monoclinic hafnium oxide [P2_1/c], B-on-Hf substitution, total magnetic moment 1 μB for q = 0 and 0 μB for q = -1
functional: DD-r2SCAN
remark: it has rearranged away from the named sites; such barriers missed their lab check, and real ones can be far lower
classical capture barrier from the configuration-coordinate curves (electron capture at charge 0): 2.08 eV